{"compound": "CdMgHgZnS4", "space_group": "C2", "method": "HSE", "remark": "doubtful: it includes the strain energy of another functional's geometry", "energy of mixing ΔE_mix (reference states: CdHg₂ZnS₄ and CdMg₂ZnS₄, both in space group C2) [meV/atom]": 1.610}